Calculated properties

Compound & Symmetry & Method & Result \\
\hline
monoclinic CuRh₃B₂ & #12 & r²SCAN & volume 10.9 Å³/atom \\
Mg2IrSi2 & C2/m & r²SCAN & computed band gap 0.00 eV \\
tetragonal BiSn₂In & #123 & r2SCAN+rVV10 & mean Bader basin volume (In) 25.2 Å³; mean Bader basin volume (Sn) 27.7 Å³; mean Bader basin volume (Bi) 30.2 Å³ \\
tetragonal Al₄Sr₉Ba₃O₁₆F₄ & #89 & r2SCAN with spin–orbit coupling & valence spin splitting 0.00 meV; conduction spin splitting 0.00 meV \\